6-cation-layer free-standing (100) slab of α-PbO₂-structured TiO₂ (Pbcn), indexed with a = 4.5 Å, b = 5.5 Å, c = 4.9 Å, coverage of 1 H₂O per 27 Å² on each surface by one-shot HSE06 on r2SCAN+rVV10 orbitals and geometries (remark: the same calculation in r2SCAN+rVV10 missed its lab check) -> surface energy (mean of both faces, relative to the crystal and free H2O at 0 K) 0.52 J/m², energy change from the bare film (per H2O taken up, negative if favorable) -1.287 eV
Mo₅Si₃ deposition via 5 MoOCl₄(g) + 8 SiH₄(g) → Mo₅Si₃(s) + 5 SiCl₄(g) + 11 H₂(g) + 5 H₂O(g) by ωB97M-V with measured sublimation enthalpies and rev-vdW-DF2's formation energy of the solid (remark: this method missed its lab check) -> reaction enthalpy at 298 K -25.96 eV
C on O's site with added F near the interface of amorphous SiO₂ on amorphous InGaZnO₄ (model 2), 1.9 Å deep in a-InGaZnO₄, measured from interface 1 by HISS (remark: one site in one model; shallow levels aren't counted; includes a wider rearrangement of the stack; its depth differs with its charge) -> stable charge across the gap of amorphous InGaZnO4 5 e
monoclinic zirconia (P2₁/c, monoclinic), Ga incorporated on the Zr sublattice adjacent to Ta incorporated on the Zr sublattice (GaZr–TaZr), charge -1, spin 1/2, about C1 symmetry, nucleus: Zr with 7 O at 2.06 to 2.33 Å, 3.27 Å from the atom with the most spin by PBEsol on HSE06 geometries (remark: hardly checked against measurements for such a metal; the isotropic part is numerically unsure by about 3 MHz; the isotropic part lacks core polarization) -> isotropic ⁹¹Zr hyperfine coupling a 14.0 MHz
a-InGaO (In:Ga = 2:1), In atom (bonded to 6 O; to 5 O without the defect; 3.74 Å from the defect) at an O vacancy holding one H (charge -1; as H on metal; the missing O was bonded to 2 In and 2 Ga; nearest metals In at 1.6 Å, In at 2.0 Å, Ga at 2.2 Å, Ga at 3.0 Å and Ga at 3.3 Å) by r²SCAN (remark: not checked against measurements; a learned potential made the glass; it may ionize in a larger cell; metals trap two of the electrons, and in HSE06 such forms are almost never as stable as charge +1; includes a lasting rearrangement of the glass; without the cell's charged background, about 0.2 eV higher per unit of positive charge; with the core hole its sign may differ) -> initial-state In 1s binding-energy shift (relative to its element's mean in the defect-free film) -0.39 eV, initial-state In 1s binding-energy shift (relative to the same atom without the defect) -0.23 eV
supported Co2 cluster on SiO₂(101) in the α-cristobalite phase (NH₂ density 4.9 nm⁻²), most stable configuration found, no reaction with the surface by rev-vdW-DF2 (remark: the same calculation in r2SCAN+rVV10 missed its lab check; rests on an intact structure that is metastable against reacting with the surface; the surface is metastable, as it has a lower form) -> binding energy per atom against isolated adatoms (positive if bound) 0.29 eV, energy to detach one atom as an isolated adatom 0.58 eV, energy per atom relative to the bulk metal 3.04 eV, binding energy per atom against free atoms (positive if bound) 2.13 eV
bare monoclinic WO3(001), ordered monolayer of the phosphonic acid C6H6F9O3P (R-PO(OH)2 → RPO3H* + H*, R = 1H,1H,2H,2H-perfluorohexyl, H* on a surface anion), 3.69 molecules per nm², 2 per cell by rev-vdW-DF2 (remark: not checked against measurements; protons moved, so the layer isn't quite the equation's product) -> reaction energy per molecule (from the uncoated surface and the gas, negative if favourable) -2.40 eV, reaction energy per area (from the uncoated surface and the gas, negative if favourable) -8.8 eV/nm²
added nickel atom in sp²-hybridized amorphous BN, cell average, taking the minimum-energy configuration from each cell by PBEsol on r2SCAN geometries (remark: not checked against measurements; the glass is a bond-switching model; inside a band) -> transition level above valence band (+2/+1) -0.23 eV
an extra Rh atom in amorphous La2Si2O7, charge 0, mean over cells' lowest sites by r²SCAN (remark: a learned potential made the glass) -> Bader charge of Rh 0.10 e, net spin moment 1 μB
oxidative addition Ni(CO)₃(g) + HBr(g) → NiHBr(CO)₃(g) by ωB97M-V on a saddle from the learned potential OrbMol-v2 (remark: not checked against measurements; DFT didn't confirm this saddle) -> transition-state electronic energy relative to the separated reactants (singlet path, step 2 of 2) 26.8 kJ/mol
otherwise H-terminated Si(110), reaction PH2* + H* → PH* + H2(g) (elimination from an adsorbed fragment; the group's H leaves with the other site's H) at two bonded surface atoms (Ge-PH2 and Ge-H), calculated in a cell of 1.25 square nanometers by r2SCAN+rVV10 (remark: not checked against measurements) -> activation barrier 2.08 eV, overall barrier (largest rise from any state to a later one, desorption included) 2.08 eV
hydroxylated bixbyite Y₂O₃(111) surface with 3.1 bridging OH groups per nm², surface Y atom (bonded to 5 O, and to Cl of the adsorbate; 1.2 Å below the adsorbate-free surface's top heavy atom) beside reacted MoO2Cl2 (split into ClMoO2 (on O and Y) and Cl (on Y)), 0.52 nm⁻² coverage by r2SCAN on r2SCAN+rVV10 geometries (remark: other products may be lower) -> Bader charge of Y (ground state) 2.18 e, Bader charge of Y (with the core hole, counting its charge) 2.49 e
zinc blende GaN with Li on 8.33% of the cation sites and Ta on 8.33% of the cation sites, stress-free, one quasi-random Ga40Li4Ta4N48 cell by LDA (remark: not checked against measurements) -> energy relative to the wurtzite phase -21.7 meV per formula unit
H interstitial in amorphous In-Mg-O (In:Mg = 5:1), 145-atom supercell, sample 5, EF at the CBM, referenced to ½H₂ by HSE06 (relaxed in HSE06) (remark: a learned potential made the glass; the activation energy is too high, to judge by measurements on In-Ga-Zn oxides) -> lowest formation energy plus long-range migration barrier (charge +1) -0.44 eV
cubic rhodium aluminide (Pm3̄m, cubic), Re diffusion via vacancies, on the Rh sublattice, in a pair with one Rh vacancy by r²SCAN -> Bader charge of Re (at the transition state) -1.87 e, magnetic moment of Re (at the transition state) 0 μB, relaxation volume (at the transition state) 2.5 Å³, shortest Re-Al distance (at the transition state) 2.39 Å
polar orthorhombic (Pca21) ZrO2 with La on 3.12% of the cation sites and V on 3.12% of the cation sites, stress-free, one quasi-random Zr30LaVO64 cell by PBEsol (remark: not checked against measurements) -> Hill bulk modulus 183 GPa, Hill shear modulus 90 GPa